Simulation summary

Crystal, Symmetry, Case, Theory, Enthalpy with the Pnma phase taken as zero [meV atom⁻¹]
ClH, "I4mm, No. 107", 1.5 GPa, DFT (LDA), 78.73